{"formula": "hexagonal Si2CGe", "sg": "#186", "xc": "PBE", "near-Fermi-level density of states (DOS, window half-width ≈ 0.4 eV) [states/eV per atom]": 0.194}
{"formula": "L12 Ni3Fe", "sg": "Pm-3m", "xc": "PBE", "near-Fermi-level density of states (DOS, window half-width ≈ 0.4 eV) [states/eV per atom]": 0.851, "spin polarization near the Fermi level [%]": -59.58, "modulus of rigidity (Hill average) [GPa]": 98.64, "Hill-averaged Young's modulus [GPa]": 253.7, "c11 [GPa]": 279.6, "c12 [GPa]": 156.4, "measured": "C11 = 246 GPa (298 K), C12 = 148 GPa (298 K)"}
{"formula": "trigonal GaInNAs", "sg": "#156", "case": "neutral N vacancy, simulation box of 36 atoms", "xc": "PBE", "near-Fermi-level density of states (DOS, window half-width ≈ 0.4 eV) [states/eV per atom]": 0.157}
{"formula": "orthorhombic VTiHf2O8", "sg": "#21", "xc": "PBEsol", "remark": "doubtful", "near-Fermi-level density of states (DOS, window half-width ≈ 0.4 eV) [states/eV per atom]": 0.269, "spin polarization near the Fermi level [%]": 92.31}
{"formula": "monoclinic ordered PdTe0.5Se1.5", "sg": "#4", "xc": "PBE", "near-Fermi-level density of states (DOS, window half-width ≈ 0.4 eV) [states/eV per atom]": 0.568}
{"formula": "orthorhombic AlYSi", "sg": "#63", "xc": "PBE", "near-Fermi-level density of states (DOS, window half-width ≈ 0.4 eV) [states/eV per atom]": 0.306}
{"formula": "Ti3VSi8", "sg": "C222", "case": "Hf substituting for Ti (site 2 of 2), 1 in 6", "xc": "PBEsol", "near-Fermi-level density of states (DOS, window half-width ≈ 0.4 eV) [states/eV per atom]": 0.306}
{"formula": "rhombohedral Al2Ru4NbTi", "sg": "#166", "xc": "PW91", "remark": "doubtful", "near-Fermi-level density of states (DOS, window half-width ≈ 0.4 eV) [states/eV per atom]": 0.463}
{"formula": "orthorhombic PdSe2", "sg": "#61", "case": "neutral Se-on-Pd antisite defect, simulation box of 24 atoms", "xc": "rVV10", "near-Fermi-level density of states (DOS, window half-width ≈ 0.4 eV) [states/eV per atom]": 0.564}
{"formula": "tetragonal RhO2", "sg": "#136", "xc": "WC", "near-Fermi-level density of states (DOS, window half-width ≈ 0.4 eV) [states/eV per atom]": 0.591}
{"formula": "trigonal Ga6As2PSb3", "sg": "#157", "xc": "LDA", "near-Fermi-level density of states (DOS, window half-width ≈ 0.4 eV) [states/eV per atom]": 0.049, "ΔE_mix vs. P3m1 Ga2AsSb and P3m1 Ga2PSb [meV atom⁻¹]": -1.764}
{"formula": "β-FeB", "sg": "Pnma", "case": "neutral B interstitial, 32-atom cell", "xc": "PBE", "near-Fermi-level density of states (DOS, window half-width ≈ 0.4 eV) [states/eV per atom]": 0.751, "spin polarization near the Fermi level [%]": -54.16, "net μ_spin per cell [μ_B]": 15.72, "maximum spin magnetic moment on a single atom [μ_B]": 1.374}
{"formula": "hexagonal Al6ThLu", "sg": "#187", "case": "neutral C interstitial, simulation box of 24 atoms", "xc": "PBEsol", "near-Fermi-level density of states (DOS, window half-width ≈ 0.4 eV) [states/eV per atom]": 0.432}
{"formula": "trigonal VZr2N3", "sg": "#164", "case": "Sn dopant on a Zr site, 12.5% Sn doping", "xc": "PBEsol", "remark": "doubtful", "near-Fermi-level density of states (DOS, window half-width ≈ 0.4 eV) [states/eV per atom]": 0.458}
{"formula": "orthorhombic ordered LuAl0.5Ga0.5B4", "sg": "#38", "case": "neutral B vacancy (site 1 of 5), simulation box of 24 atoms", "xc": "r2SCAN+SOC", "near-Fermi-level density of states (DOS, window half-width ≈ 0.4 eV) [states/eV per atom]": 0.175}
{"formula": "trigonal Nb2C", "sg": "#164", "case": "P dopant on a C site, 1-in-9 doping, with -1% equibiaxial strain parallel to (0001)", "xc": "r2SCAN", "near-Fermi-level density of states (DOS, window half-width ≈ 0.4 eV) [states/eV per atom]": 0.404}